single W adatom at a close-packed step on vicinal Al(100)
functional: r²SCAN+rVV10
remark: the adatom is metastable, as it's lower once it enters or rearranges the surface
shortest distance to an Al atom at the bottom of the step: 2.47 Å
absolute Hirshfeld spin moment at the foot of the step: 0.21 Bohr magnetons